Simulation summary

| formula | symmetry | method | result |
|---|---|---|---|
| NH4HCO3 | Pccn | r²SCAN+rVV10 | bulk elastic modulus 25 GPa |
| Th(AsO4)Cl | C2/m | r²SCAN | average Th Bader charge 2.89 e; average As Bader charge 2.90 e; average O Bader charge -1.27 e; average Cl Bader charge -0.71 e |
| Ag₇Se₆Sn | #146 | r²SCAN | product of resistivity and electron mean free path along the least favourable axis 80.7 ×10⁻¹⁶ Ω m² |
| CuGa₂Ni₃ | #123 | r²SCAN | occupation n_3d per Ni atom 8.9; centre of gravity of the occupied Ni 3d states with respect to the Fermi energy -2.07 eV; occupation n_3d per Cu atom 9.7; centre of gravity of the occupied Cu 3d states with respect to the Fermi energy -3.02 eV; occupation n_4s per Ga atom 1.1; centre of gravity of the occupied Ga 4s states with respect to the Fermi energy -7.82 eV |